DFT results

## CaMgZn2Cd [I-4m2]
HSE results
electronic density of states near the Fermi level (within about 0.2 eV): 0.442 states/eV per atom

## C15 TiCo2 [Fd-3m], +5.4% shear strain between [001] and [110]
GGA-PBEsol results
electronic density of states near the Fermi level (within about 0.2 eV): 1.396 states/eV per atom
strain energy Es: 15.10 meV/atom
shear stress: 7.571 GPa

## WRuAl2 [Ama2], on the lattice of WRuIr2
HSE results
remark: doubtful
electronic density of states near the Fermi level (within about 0.2 eV): 0.370 states/eV per atom

## tetragonal ZrAgGa2 [P4/mmm, tetragonal], at a pressure of 3 GPa
rev-vdW-DF2 results
electronic density of states near the Fermi level (within about 0.2 eV): 0.357 states/eV per atom
mean Fermi speed: 6.273 10⁵ m/s

## tetragonal Ta3Si4 [I4/mmm, tetragonal]
GGA-PBEsol results
electronic density of states near the Fermi level (within about 0.2 eV): 0.412 states/eV per atom
Hill-averaged shear modulus GH: 132.7 GPa
E_Hill: 324.3 GPa
elastic stiffness coefficient c11: 295.5 GPa
elastic stiffness coefficient c12: 127.8 GPa
elastic stiffness coefficient c13: 129.9 GPa

## vulcanite CuTe [Pmmn, orthorhombic]
DFT-LDA results
remark: doubtful
electronic density of states near the Fermi level (within about 0.2 eV): 0.326 states/eV per atom

## tetragonal Ag3Te2 [P4mm, tetragonal]
GGA-PBEsol results
electronic density of states near the Fermi level (within about 0.2 eV): 0.458 states/eV per atom
Hill-averaged shear modulus GH: 12.64 GPa
E_Hill: 35.25 GPa
elastic stiffness coefficient c11: 76.81 GPa
elastic stiffness coefficient c12: 39.44 GPa
elastic stiffness coefficient c13: 45.88 GPa

## hexagonal ScCu3 [P63/mmc, hexagonal]
DFT-LDA results
electronic density of states near the Fermi level (within about 0.2 eV): 0.566 states/eV per atom

## orthorhombic Ru2PtAl3 [Cmmm, orthorhombic], at a pressure of 3 GPa
r²SCAN results
electronic density of states near the Fermi level (within about 0.2 eV): 0.215 states/eV per atom

## WGe2 [I4/mmm]
BLYP results
electronic density of states near the Fermi level (within about 0.2 eV): 0.344 states/eV per atom
mean Fermi speed: 4.282 10⁵ m/s

## Mo3WN4 [P-6m2], +0.8% uniaxial strain along [11-20]
r²SCAN results
electronic density of states near the Fermi level (within about 0.2 eV): 0.511 states/eV per atom
strain energy Es: 1.089 meV/atom
tension-positive uniaxial stress: 4.224 GPa

## cubic K2NbRuO6 [Fm-3m, cubic]
HSE results
remark: doubtful: a missing or small moment may come from starting with too little spin, or none
electronic density of states near the Fermi level (within about 0.2 eV): 0.452 states/eV per atom

## tetragonal Ti4C5 [I4/m, tetragonal]
AM05 results
electronic density of states near the Fermi level (within about 0.2 eV): 0.372 states/eV per atom

## MgSn [P-6m2]
GGA-PBEsol results
electronic density of states near the Fermi level (within about 0.2 eV): 0.455 states/eV per atom
unscreened plasma energy averaged over polarisation directions: 9.578 eV
ab-plane unscreened plasma frequency: 9.877 eV
c-axis unscreened plasma energy: 8.951 eV
ρ0λ averaged over transport directions: 7.441 10⁻¹⁶ Ω m²
basal-plane resistivity scaling figure of merit (ρ0λ): 7.176 10⁻¹⁶ Ω m²

## cubic SrAg5 [F-43m, cubic], with the lattice vectors of LaAg5
vdW-DF-cx results
electronic density of states near the Fermi level (within about 0.2 eV): 0.503 states/eV per atom

## Cu2ZnSnSe3Te [Cm], +2.4% biaxial strain in the (001) plane, other dimensions held
TM results
electronic density of states near the Fermi level (within about 0.2 eV): 0.078 states/eV per atom

## monoclinic Cu2NiSiS3Te [Cm, monoclinic]
TASK results
electronic density of states near the Fermi level (within about 0.2 eV): 0.301 states/eV per atom
electron spin polarization in an energy window around EF: -85.58 %
maximum spin magnetic moment on a single atom: 1.207 μB

## tetragonal Pd2PtAl3 [P4/mmm, tetragonal]
WC results
electronic density of states near the Fermi level (within about 0.2 eV): 0.323 states/eV per atom

## tetragonal LaRhAsO [P4/nmm, tetragonal]
DFT-LDA results
electronic density of states near the Fermi level (within about 0.2 eV): 0.497 states/eV per atom

## CaMg [Pm-3m], on the lattice of CaZn
GGA-PBEsol results
electronic density of states near the Fermi level (within about 0.2 eV): 0.810 states/eV per atom
mean Fermi speed: 5.011 10⁵ m/s
unscreened plasma energy averaged over polarisation directions: 5.319 eV
ρ0λ averaged over transport directions: 10.36 10⁻¹⁶ Ω m²

## orthorhombic HfMo2N [Cmmm, orthorhombic], with the lattice vectors of HfTi2N
BLYP results
electronic density of states near the Fermi level (within about 0.2 eV): 0.867 states/eV per atom
mean Fermi speed: 3.105 10⁵ m/s

## orthorhombic WP, (010)-plane biaxial strain: -1%
GGA-PBEsol results
electronic density of states near the Fermi level (within about 0.2 eV): 0.383 states/eV per atom
strain energy Es: 4.583 meV/atom
mean in-plane stress σ∥ (positive = tensile): -5.233 GPa

## NiSe2 [P-3m1], -2.4% biaxial strain in the (0001) plane
mBEEF results
electronic density of states near the Fermi level (within about 0.2 eV): 0.428 states/eV per atom
mean Fermi speed: 4.738 10⁵ m/s

## tetragonal YTiAl [P4/nmm, tetragonal], with the lattice vectors of YHfAl
HSE12s+SOC results
electronic density of states near the Fermi level (within about 0.2 eV): 0.836 states/eV per atom

## VRuGa [I4mm]
r²SCAN results
electronic density of states near the Fermi level (within about 0.2 eV): 0.461 states/eV per atom
mean Fermi speed: 3.457 10⁵ m/s
unscreened plasma energy averaged over polarisation directions: 3.413 eV
ab-plane unscreened plasma frequency: 3.527 eV
c-axis unscreened plasma energy: 3.173 eV
ρ0λ averaged over transport directions: 17.04 10⁻¹⁶ Ω m²

## tetragonal Hf4RhGa [P4/mmm, tetragonal]
r²SCAN results
electronic density of states near the Fermi level (within about 0.2 eV): 0.505 states/eV per atom
unscreened plasma energy averaged over polarisation directions: 4.339 eV
ab-plane unscreened plasma frequency: 4.873 eV
c-axis unscreened plasma energy: 3.000 eV
ρ0λ averaged over transport directions: 14.25 10⁻¹⁶ Ω m²
basal-plane resistivity scaling figure of merit (ρ0λ): 11.38 10⁻¹⁶ Ω m²

## orthorhombic La2InGa3Al4 [Amm2, orthorhombic], [001] axis strained uniaxially by -0.8%
HSE results
electronic density of states near the Fermi level (within about 0.2 eV): 0.447 states/eV per atom
strain energy Es: 0.346 meV/atom
tension-positive uniaxial stress: -0.592 GPa

## trigonal Ni2AgCuIn2 [P3m1, trigonal]
HSE results
electronic density of states near the Fermi level (within about 0.2 eV): 0.337 states/eV per atom

## AuGa [I41/amd]
GGA-PBEsol results
electronic density of states near the Fermi level (within about 0.2 eV): 0.427 states/eV per atom
mean Fermi speed: 7.473 10⁵ m/s

## hexagonal BaCuGe [P63/mmc, hexagonal]
DFT-LDA results
electronic density of states near the Fermi level (within about 0.2 eV): 0.705 states/eV per atom

## tetragonal CdGeP2 [P-4m2, tetragonal], with the lattice vectors of ZnGeP2
GGA-PBEsol results
electronic density of states near the Fermi level (within about 0.2 eV): 0.035 states/eV per atom

## orthorhombic La2Ni2Sn [Immm, orthorhombic]
GGA-PBEsol results
electronic density of states near the Fermi level (within about 0.2 eV): 0.583 states/eV per atom
Hill-averaged shear modulus GH: 25.69 GPa
E_Hill: 69.79 GPa
unscreened plasma energy averaged over polarisation directions: 2.878 eV
ρ0λ averaged over transport directions: 24.38 10⁻¹⁶ Ω m²
Voigt-Reuss-Hill Poisson ratio ν_VRH: 0.358